DFT results

rev-vdW-DF2//r²SCAN+rVV10 run on OH-terminated α-cristobalite SiO2(101), 4.9 single SiOH/nm², reaction O-HfBr3* + H2S → O-HfBr2(SH)* + HBr (co-reactant's ligand exchange; following O-H* + HfBr4 → O-HfBr3* + HBr; the grafted Hf is bonded to one O and one OH of the surface), 1.63 nm² cell (remark: r2SCAN+rVV10 missed its lab check on barriers) finished: activation barrier (from the adsorbed state) = 0.88 eV, transition-state energy (relative to the separated reactants) = 0.44 eV, reverse barrier (from the adsorbed products) = 0.13 eV, overall barrier (largest rise from any state to a later one, desorption included) = 1.08 eV
HSE06-D3(BJ)//r²SCAN+rVV10 run on amorphous Si3N4 with surface densities of 4.3 NH2 and 4.3 NH per nm², reaction N-H* + CoCp2 → N-Co(C5H5)* + CpH (CoCp2 = bis(cyclopentadienyl)cobalt), 1.16 nm² cell (remark: r2SCAN+rVV10 missed its lab check on barriers; a lower path may exist; a spin crossing wasn't calculated; its edge-sharing tetrahedra may be unusually reactive; its electronic state is in doubt; one patch of a glass that a learned potential made; the slab has a lower form) finished: activation barrier (from the adsorbed state) = 1.48 eV, transition-state energy (relative to the separated reactants) = 0.69 eV
HSE06-D3(BJ)//r²SCAN+rVV10 run on otherwise H-terminated Si(110), reaction BH3(g) → BH2* + H* (dissociative adsorption) at two bonded surface atoms (bare Si and bare Si), 1.25 nm² cell (remark: r2SCAN+rVV10 missed its lab check on barriers; a higher saddle may lie on the way; the saddle covers only a later part of the step) finished: activation barrier (from the start of the path) = 0.02 eV, transition-state energy (relative to the separated reactants) = -1.89 eV, reverse barrier = 0.29 eV
optB88-vdW//r²SCAN+rVV10 run on W (110), bare, reaction SiMe3(NHSiMe3) → hmds* + H* (by N-H scission; SiMe3(NHSiMe3) = hexamethyldisilazane), 1.13 nm² cell (remark: r2SCAN+rVV10 missed its lab check on barriers) finished: activation barrier (from the adsorbed state) = 0.73 eV, transition-state energy (relative to the separated reactants) = -0.03 eV
RPBE//r²SCAN+rVV10 run on (100)-oriented Si0.5Ge0.5 with a 2×1 surface whose dimer atoms each carry one H, etch step (*GeH)(*Si)2SiF + HF(g) → (*GeH)(*Si)SiF2 + *SiH (HF breaking the Si-Si back bond), at the Si that starts bonded to F at 1.62, Si at 2.35, Si at 2.36 and Ge at 2.46 Å, whose 2.36 Å bond breaks, 1.22 nm² cell (remark: r2SCAN+rVV10 missed its lab check on barriers; one random arrangement of the alloy) finished: activation barrier (from the adsorbed state) = 1.56 eV, transition-state energy (relative to the separated reactants) = 1.49 eV, reverse barrier = 1.97 eV
r²SCAN+rVV10 run on Mo (110), bare, reaction [C4H9O3P]H* + MoOCl4 → [C4H9O3P]MoOCl3* + HCl at a full inhibitor layer of butylphosphonic acid (bound by BuPO3H2 → PC4H10O3* + ½ H2; 5.9 per nm²), less one molecule per cell,, 1.54 nm² cell (remark: not checked against measurements; from a constrained structure, not a true saddle; its electronic state is in doubt; the adsorbed precursor is ionized, so this holds only at about one per cell; the reference layer relaxed to a lower form) finished: activation barrier (from the adsorbed state) = 3.34 eV
r²SCAN+rVV10 run on amorphous SiO2 with one OH group to six Si (modelled as Si36O75H6), reaction Si-OH + H2O → Si-OH + H2O of one molecule with one Si-OH bond, at one 1.6 Å bond picked as typical, with the attacked Si bonded to 4 O, and the leaving O to 1 H and 1 Si at an angle of 126° to the bond (remark: barely checked against measurements; the glass is a bond-switching model; other bonds change too; probably about 0.2 eV too low, to judge by coupled cluster on molecules; includes the molecule's move from another atom, where it may react more easily) finished: activation barrier (from the molecule's lowest state beside the bond) = 0.85 eV
ωB97M-V//r²SCAN+rVV10 run on a-Ta2O5 (4.7 OH/nm²), reaction O-H* + Ru(EtCp)2 → O-Ru(EtCp)* + EtCpH (Ru(EtCp)2 = bis(ethylcyclopentadienyl)ruthenium) at a full inhibitor layer of (dimethylamino)trimethylsilane (bound by SiMe3(NMe2) + H* → SiC3H9* + C2H7N; 3.9 per nm²), 1.27 nm² cell (remark: not checked against measurements; crowded by its periodic images; from a constrained structure, not a true saddle; one patch of a glass that a learned potential made; the slab has a lower form) finished: activation barrier (from the adsorbed state) = 6.91 eV
r²SCAN+rVV10 run on AlN(10-10) with adsorbed NH2 (one per top Al) and H (one per top N), reaction N-AlEt2* + NH3 → N-AlEt(NH2)* + C2H6 (co-reactant's ligand exchange; following N-H* + AlEt3 → N-AlEt2* + C2H6; the grafted Al is bonded to one N and one NH2 of the surface), 0.93 nm² cell (remark: this method missed its lab check on barriers; a higher saddle may lie on the way) finished: activation barrier (from the adsorbed state) = 1.39 eV, transition-state energy (relative to the separated reactants) = 0.96 eV, reverse barrier (from the adsorbed products) = 1.96 eV
r²SCAN+rVV10 run on Cl-covered pseudomorphic Si0.75Ge0.25(001)-2×1 with the in-plane lattice of Si, film strain −1.0%, reaction H2(g) + Cl* → H* + HCl(g) (exchange with a surface group; the two bonds swap partners) at a surface Si atom, 2.36 nm² cell (remark: not checked against measurements; one random arrangement of the alloy) finished: activation barrier (from the adsorbed state) = 1.98 eV, transition-state energy (relative to the separated reactants) = 1.95 eV, reverse barrier (from the adsorbed products) = 1.36 eV
optB88-vdW//r²SCAN+rVV10 run on Cu2O(100) with a bridging OH density of 5.6 nm⁻², as a model of the native oxide on Cu, reaction OH* + H2 → H* + H2O, 1.43 nm² cell (remark: r2SCAN+rVV10 missed its lab check on barriers) finished: activation barrier (from the adsorbed state) = 1.12 eV, transition-state energy (relative to the separated reactants) = 1.03 eV
r²SCAN+rVV10 run on otherwise hydrogen-covered (0001) face of 4H-SiC with bilayer steps, reaction Al(CH3)3(g) → Al(CH3)2* + CH3* (dissociative adsorption) at two neighbouring atoms of a step's edge (bare C and bare C), 2.62 nm² cell (remark: this method missed its lab check on barriers; a barrierless path may exist; a lower path may exist; a spin crossing wasn't calculated; its electronic state is in doubt) finished: activation barrier (from the adsorbed state) = 1.16 eV, transition-state energy (relative to the separated reactants) = 0.67 eV, reverse barrier = 3.84 eV, overall barrier (largest rise from any state to a later one) = 1.16 eV
RPBE//r²SCAN+rVV10 run on disordered RuO2 layer on Ru(0001), with 3.8 OH per nm² (a model of ruthenium's native oxide), reaction WF6 → WF5* + F* (with further changes of bonds), 1.57 nm² cell (remark: r2SCAN+rVV10 missed its lab check on barriers; includes a rearrangement of the surface; its electronic state is in doubt; one patch of a glass that a learned potential made) finished: activation barrier (from the adsorbed state) = 0.22 eV
HSE06-D3(BJ)//r²SCAN+rVV10 run on H-covered GaP(001)-2×2, reaction In(CH3)3(g) + H* → In(CH3)2* + CH4(g) (exchange with a surface group; the molecule's C atom bonds to the surface group's H atom, and the rest of the molecule stays on the surface) at a surface P atom, one H on each dimer, 1.18 nm² cell (remark: not checked against measurements) finished: activation barrier (from the adsorbed state) = 0.87 eV, transition-state energy (relative to the separated reactants) = -0.27 eV, reverse barrier (from the adsorbed products) = 1.75 eV, overall barrier (largest rise from any state to a later one, desorption included) = 0.87 eV
ωB97M-V//r²SCAN+rVV10 run on (2×1) phase of H-covered Ge(001), reaction PH3(g) + H* → PH2* + H2(g) (exchange with a surface group; the two bonds swap partners) at a surface Sn atom next to Ge, 2.56 nm² cell (remark: not checked against measurements) finished: activation barrier (from the adsorbed state) = 2.18 eV, transition-state energy (relative to the separated reactants) = 1.95 eV, reverse barrier (from the adsorbed products) = 2.36 eV, overall barrier (largest rise from any state to a later one, desorption included) = 2.18 eV
rev-vdW-DF2//r²SCAN+rVV10 run on a-Al2O3 (7.2 OH/nm²), reaction C4H7O2* + H* → nPrCOOH at a full inhibitor layer of butanoic acid (bound by nPrCOOH + OH* → C4H7O2* + H2O; 4.5 per nm²), 1.11 nm² cell (remark: r2SCAN+rVV10 missed its lab check on layers' densities and losses; one patch of a glass that a learned potential made; the slab has a lower form) finished: activation barrier = 1.24 eV, reaction energy (to the adsorbed products) = 0.97 eV